Simulation summary

With r²SCAN on r²SCAN+rVV10 geometries, we obtain for a surface Mo atom (bonded to 10 Mo, and to Ti of the adsorbate; level with the adsorbate-free surface's top heavy atom; one of 2 alike) beside the adsorbed product of the step Ti(NMe2)4 → Ti(NMe2)3* + NMe2* on bare Mo(110) (coverage 0.89 per nm²) (remark: the product may have lower forms) a Bader charge of Mo (ground state) of -0.23 e, a Bader charge of Mo (with the core hole, counting its charge) of -0.68 e and a range of the initial-state Mo 3d5/2 shifts over the like atoms (highest less lowest) of 0.18 eV. With r2SCAN, we obtain for Mo_Ru in a-Ru50Ti50 (mean over sites) (remark: a learned potential made the glass) a Bader charge of Mo of -0.45 e, a Bader volume of Mo of 18.7 Å³, a magnetic moment of Mo of 0.0 μB and a distance from Mo to its nearest atom of 2.54 Å. With r²SCAN on r²SCAN+rVV10 geometries, we obtain for a Mo atom (bonded to 2 O and 2 Cl) of intact adsorbed MoO2Cl2 on fluorine-passivated Si(100)-2×1 surface with a single F on every dimer atom (coverage 0.85 per nm²) (remark: a bond of the surface opens) a Bader charge of Mo (ground state) of 2.06 e. Calculations on molybdenum interstitial in amorphous Ta4N5 (relaxed from the largest voids, mean over sites) with r2SCAN (remark: a learned potential made the glass) yield a Bader charge of Mo (at the easiest hop's saddle) of 0.94 e, a Bader volume of Mo (at the easiest hop's saddle) of 14.9 Å³, a magnetic moment of Mo (at the easiest hop's saddle) of 0.1 μB and a distance from Mo to its nearest atom (at the easiest hop's saddle) of 2.05 Å.